Simulation summary

Q: What does DFT (PBEsol) give for a Ti8Ir2Ga(100) slab (C2/m, no. 12) (11.3 Å film)?
A: The surface energy per unit area is 2.5 J/m^2.

Task: estimate the HSE06 hybrid DFT result for a neutral Au-on-Pt antisite in MgPtAu6 (C2/m) (32-atom cell, from the pure elements) (remark: doubtful: it includes the strain energy of another functional's geometry).
Answer: energy of formation 0.3 eV

Task: estimate the PET-OMat-S (machine-learned potential) result for AgLiMnAsTe4 (I-4, no. 82).
Answer: θD from elastic constants 120.6 K

Task: estimate the HSE06 hybrid DFT result for a neutral manganese vacancy in Mn2FeC6N6 (P-31m, no. 162) (30-atom cell, from the pure elements) (remark: doubtful: it includes the strain energy of another functional's geometry).
Answer: energy of formation 4.9 eV

Task: estimate the r2SCAN meta-GGA result for TaPt5 (C2/m, no. 12).
Answer: cell parameter a 8.987 angstrom, unit cell dimension b 3.900 angstrom, length of lattice vector c 5.625 angstrom, crystal density 20.62 g/cc, average distance from each atom to its closest neighbor 2.741 angstrom and β (conventional cell) 109.2 °

Q: What does HSE06 hybrid DFT give for a silicon-for-germanium substitution in filled skutterudite SrPt4Ge12 (1 in 24)?
A: The ΔE_sub is -0.1 eV.

Task: estimate the vdW-DF-cx result for a neutral sodium vacancy in NaAsS2 (Cc, no. 9) (32-atom cell) (remark: doubtful: the moment doesn't fit the electron count, so bands are partly filled on this k-mesh).
Answer: M_tot per cell 0.629 μB and maximum site-projected spin moment 0.130 μB

Q: What does HSE06 hybrid DFT give for the (111) surface of RhIn2 (Fm-3m) (3.6 Å film) (remark: doubtful)?
A: The DOS within ~0.2 eV of EF is 0.518 states/eV per atom.

Q: What does DFT-LDA give for a gallium-for-gold substitution in Ba3Au2In7 (R-3m, no. 166) (16.7% Ga)?
A: The DOS within ~0.4 eV of EF is 0.464 states/eV per atom.

Q: What does SCAN+rVV10 give for WIrRh2 (Amm2, no. 38)?
A: The DOS within ~0.4 eV of EF is 0.623 states/eV per atom.

Task: estimate the MACE-MPA-0 (machine-learned potential) result for Ir4As4TeSe3 (R3, no. 146).
Answer: V/N 19 Å³ per atom

Q: What does HISS give for a zinc-for-palladium substitution (site 3 of 3) in Co4Pd3Ni3 (P3m1, no. 156) (16.7% Zn) (remark: doubtful: the cells may be in different spin or electronic states, so their differences needn't come from the stated change)?
A: The DOS within ~0.4 eV of EF is 0.283 states/eV per atom, the spin polarisation near the Fermi level is -19.26 %, the M_tot per cell is 22.74 μB and the maximum site-projected spin moment is 2.348 μB.